Computed values

B2GP-PLYP-D3(BJ)//ωB97X-D3(BJ) predicts that the dissociative (e,2e) reaction of gas-phase ZrOF2 leading to neutral ZrOF and the F⁺ ion (remark: not checked against measurements) has a reaction threshold energy from thermochemistry at 0 K of 23.83 eV.